DFT results

According to ωB97M-V/SMD//B3LYP-D4 with 12 explicit outer waters, aqueous-phase [Bi(NH3)6(H2O)2]3+ (eight-coordinate dodecahedral, singlet spin state) has a combined IAO charge of all outer-sphere H2O molecules of 0.32 e.